Y4AsBi3 (Cmmm) | HSE06 | volume: 29.6 Å³ per atom
Sc2BiSbO8 (Cmmm) | PBEsol (remark: without LO-TO splitting) | ω_max(Γ): 722 cm⁻¹
Na2LaBiS4 (P2/m) | HSE06 | volume: 24.7 Å³ per atom
Sn4SSeTe2 (R3m) | PBEsol | E_f: -0.36 eV atom⁻¹
ordered Al2Se2.5S0.5 (P1) | SOGGA | E_f: -0.77 eV atom⁻¹
Au2CdSiTe4 (I-42m) | vdW-DF-C09 | volume: 30.6 Å³ per atom
NaAgCdGeSe4 (I-4) | WC (remark: doubtful) | hole effective mass m_h* harmonically averaged over directions: 0.264 m_0
Ba4N2HBr (R-3m), +1.5% biaxial strain in the (0001) plane | PET-OMat-S (machine-learned potential) | total energy per atom referenced to zero strain: 2.638 meV atom⁻¹ | mean in-plane normal stress in the tension-positive convention: 1.028 GPa